First-principles data

BaTiO₂S (Pm) was studied in PBE, where its total (electronic + ionic) dielectric constant equals 29. Within PBE, PdNi₃Si₂ (P-3m1) (pressurized to 1.5 GPa) is found to have a mean density of states in a window of roughly ±0.2 eV centred on EF of 0.551 states/eV per atom.